Calculated properties

crystal	symmetry	functional	ΔH<sub>mix</sub> relative to RaAsH (R3m) and RaPH (R3m) [meV atom⁻¹]
monoclinic Ra<sub>2</sub>AsPH<sub>2</sub>	Pm, No. 6	GGA-PBEsol	2.529